Simulation summary

lutetium indium niobium oxide LuInNb₂O₈ (Cm) | HSE06 hybrid DFT | average nearest-neighbor distance at the 6-coordinate In site 2.186 Å
indium tantalate (C2/m) | r2SCAN meta-GGA | average nearest-neighbor distance at the 6-coordinate In site 2.178 Å